bare TiN(100) surface, surface Ti atom (bonded to 5 N, and to N of the adsorbate; level with the adsorbate-free surface's top heavy atom) beside the adsorbed product of the step SiH3(NSi2H6) → SiH3* + NSi2H6*, coverage 0.86 per nm²; r2SCAN+rVV10 (remark: the program warned about the relaxation's electronic state; the product may have lower forms); shortest bond length Ti-N: 2.03 Å; longest bond length Ti-N: 2.23 Å; bond length Ti-N (to the adsorbate): 2.18 Å